Calculated properties

r²SCAN+rVV10 predicts that a shorted capacitor of wurtzite Al0.67Sc0.33N (0001) on Ti-ended TiN(111) and under W(110) (8 cation planes thick, ordered alloy with zigzag chains of the rarer cation, rock-salt TiN and bcc W strained to fit the film, abrupt single-domain model, polarized toward the top interface, at the interface that the polarization points toward) (remark: not checked against measurements; the bottom electrode is strained by up to 5.6%) has an area-normalised count of contacts from film nitrogen to electrode tungsten of 1.2 per nm², a length of the shortest contact between nitrogen in the film and tungsten in the electrode of 2.73 Å, an avg. contact length, film N to electrode W of 2.73 Å, an area-normalised count of contacts from film aluminum to electrode tungsten of 19.3 per nm², a length of the shortest contact between aluminum in the film and tungsten in the electrode of 2.75 Å and an avg. contact length, film Al to electrode W of 3.03 Å.